Relaxed structures from a DFT study of ScCp3 adsorbed on Al/Sc-terminated Al3Sc(111) precovered with 3.4 C2H5 per nm²

They can include metastable forms and reference structures, such as a clean host or a free molecule. Learned potentials proposed many of the starting structures, and made any amorphous part.

A slab (Al84C14H35Sc28), relaxed in rev-vdW-DF2 with the first 56 atoms held:
161
Lattice="15.3199 0 0 -7.66 13.2674 0 0 0 30" pbc="T T F"
Sc 0 0 6
Al 7.66 0 6
Al 2.736 0.948 6
Al 10.396 0.948 6
Sc 5.471 1.895 6
Al 13.131 1.895 6
Al 0.547 2.843 6
Al 8.207 2.843 6
Al 3.283 3.791 6
Sc 10.943 3.791 6
Al -1.641 4.738 6
Al 6.019 4.738 6
Sc 1.094 5.686 6
Al 8.754 5.686 6
Al -3.83 6.634 6
Al 3.83 6.634 6
Al -1.094 7.581 6
Sc 6.566 7.581 6
Al 1.641 8.529 6
Al 9.301 8.529 6
Sc -3.283 9.477 6
Al 4.377 9.477 6
Al -0.547 10.424 6
Al 7.113 10.424 6
Al -5.471 11.372 6
Sc 2.189 11.372 6
Al -2.736 12.32 6
Al 4.924 12.32 6
Al 6.019 0.316 8.364
Al 13.678 0.316 8.364
Al 1.094 1.264 8.364
Sc 8.754 1.264 8.364
Al 3.83 2.211 8.364
Al 11.49 2.211 8.364
Sc -1.094 3.159 8.364
Al 6.566 3.159 8.364
Al 1.641 4.107 8.364
Al 9.301 4.107 8.364
Sc 4.377 5.054 8.364
Al 12.037 5.054 8.364
Al -0.547 6.002 8.364
Al 7.113 6.002 8.364
Al 2.189 6.95 8.364
Sc 9.848 6.95 8.364
Al -2.736 7.897 8.364
Al 4.924 7.897 8.364
Sc 0 8.845 8.364
Al 7.66 8.845 8.364
Al -4.924 9.793 8.364
Al 2.736 9.793 8.364
Al -2.189 10.74 8.364
Sc 5.471 10.74 8.364
Al 0.547 11.688 8.364
Al 8.207 11.688 8.364
Sc -4.377 12.636 8.364
Al 3.283 12.636 8.364
Sc 12.041 0.645 10.666
Al 7.108 1.546 10.739
Al 4.965 3.45 10.721
Sc 7.693 4.405 10.722
Al 2.725 5.373 10.694
Al 10.39 5.37 10.739
Sc -2.186 6.341 10.715
Al 8.185 7.274 10.732
Al 6.026 9.16 10.716
Al 3.839 11.065 10.723
Sc -1.069 12.003 10.666
Al -6.038 12.968 10.74
Al 1.64 12.973 10.74
Al 4.325 0.565 10.821
Al -0.553 1.56 10.783
Sc 2.197 2.541 10.84
Al 9.819 2.491 10.813
Al 12.565 3.475 10.786
Al -0.054 4.371 10.82
Al 5.423 6.243 10.815
Al 0.575 7.258 10.758
Al -4.421 8.198 10.816
Sc 3.311 8.208 10.776
Al -1.6 9.146 10.834
Al 1.087 10.075 10.751
Sc 8.755 10.132 10.828
Al -3.789 11.022 10.759
Al 6.527 11.965 10.837
Al 3.439 3.985 12.987
Al 11.389 6.536 13.02
Sc 2.17 11.365 13.031
Al -5.317 11.528 13.025
Al 10.389 0.871 13.129
Sc 5.425 1.851 13.106
Al 13.147 1.927 13.149
Al 6.087 4.644 13.134
Al -1.727 4.742 13.118
Sc 1.091 5.618 13.095
Al 8.703 5.848 13.069
Sc 6.474 7.596 13.085
Al 4.416 9.64 13.072
Al -0.486 10.453 13.12
Al -2.648 12.193 13.13
Al 4.817 12.376 13.132
Al 7.664 0.019 13.206
Sc 10.817 3.742 13.226
Al 1.61 8.486 13.219
Sc -3.269 9.375 13.234
Sc 7.648 13.215 13.248
Al 8.168 2.79 13.292
Al -1.067 7.518 13.314
Al 7.063 10.43 13.331
Al 2.745 0.961 13.354
Al 0.521 2.83 13.369
Al 3.793 6.654 13.372
Al 9.233 8.555 13.359
C 3.843 1.43 15.131
C 4.858 7.171 15.136
H 4.827 1.972 15.19
C 9.075 3.318 15.163
C 0.848 3.936 15.159
H 0.939 5.056 15.191
H 5.898 7.593 15.189
C -1.7 8.236 15.179
C 10.066 8.986 15.22
C 7.239 11.456 15.203
H 10.821 4.671 15.349
H -2.284 9.182 15.292
H 0.828 0.008 15.398
H 14.364 0.319 15.385
H 11.237 2.908 15.383
H -4.156 9.077 15.359
H 3.151 2.196 15.527
H 1.825 3.594 15.541
H 8.363 4.09 15.502
H 4.234 8.011 15.495
H -0.699 8.576 15.502
H -5.628 9.985 15.5
H 8.77 2.36 15.621
H 6.248 11.133 15.567
C 10.47 3.664 15.681
H 7.985 10.784 15.655
C 7.494 12.871 15.713
H -1.239 3.867 15.847
H -3.171 6.737 15.835
H 5.404 5.169 15.865
H 9.837 6.923 15.949
H -2.98 12.803 15.86
C 3.911 0.273 16.14
C -0.232 3.579 16.193
C 4.787 6.031 16.166
C -2.218 7.181 16.163
C 9.573 7.951 16.247
H -4.706 12.998 16.201
H 3.753 5.668 16.281
H -1.496 6.355 16.258
H 8.475 7.984 16.332
H -0.253 2.495 16.385
H 10.523 3.702 16.78
H 7.505 12.939 16.812
H 4.152 0.639 17.153
H -0.052 4.083 17.158
H 5.136 6.365 17.157
H -2.376 7.602 17.171
H 9.997 8.13 17.25
